crystal & symmetry & method & result \\
\hline
C4 Si3 Ta1 & #215 & PBE & density 5.609 g/cm^3; average nearest-neighbour interatomic distance 1.945 Å; a-axis lattice constant 4.526 Å; mean bond length at the Si site for 4-fold coordination 1.929 Å; mean bond length at the Ta site for 4-fold coordination 2.061 Å \\
Bi1 Sb1 Se1 Te2 & #160 & PBE+D3(BJ) & density 7.208 g/cm^3; average nearest-neighbour interatomic distance 2.992 Å; a-axis lattice constant 4.253 Å; c 29.34 Å; mean bond length at the Te site for 3-fold coordination 3.084 Å; mean bond length at the Se site for 3-fold coordination 2.900 Å \\
As2 In4 P1 Sb1 & #6 & PBEsol & density 5.443 g/cm^3; average nearest-neighbour interatomic distance 2.621 Å; a-axis lattice constant 7.529 Å; lattice parameter b 4.343 Å; c 7.539 Å; interaxial angle β in the conventional cell 109.5 degrees \\
Sn3Ge5 & P-43m & PBE & density 5.246 g/cm^3; average nearest-neighbour interatomic distance 2.597 Å; a-axis lattice constant 6.106 Å; mean bond length at the Ge site for 4-fold coordination 2.626 Å; mean bond length at the Sn site for 4-fold coordination 2.677 Å \\
Nb1 Se10 Ta1 V2 & #8 & PBE+D3(BJ) & density 5.068 g/cm^3; average nearest-neighbour interatomic distance 2.314 Å; a-axis lattice constant 12.77 Å; lattice parameter b 7.496 Å; c 8.452 Å; interaxial angle β in the conventional cell 109.3 degrees \\
Hf2 La1 Na1 O6 & #44 & PBEsol & density 7.769 g/cm^3; average nearest-neighbour interatomic distance 2.128 Å; a-axis lattice constant 5.750 Å; lattice parameter b 8.016 Å; c 5.703 Å; mean bond length at the Hf site for 6-fold coordination 2.075 Å \\
In3Al2GaAs3Sb3 & P31m & PBEsol & density 5.136 g/cm^3; average nearest-neighbour interatomic distance 2.610 Å; a-axis lattice constant 7.437 Å; c 7.142 Å; mean bond length at the Ga site for 4-fold coordination 2.593 Å; mean bond length at the Al site for 4-fold coordination 2.594 Å \\
D019 Mg$_3$Al & - & PBE & density 1.974 g/cm^3; average nearest-neighbour interatomic distance 3.046 Å; a-axis lattice constant 6.158 Å; c 5.117 Å; mean bond length at the Al site for 12-fold coordination 3.090 Å \\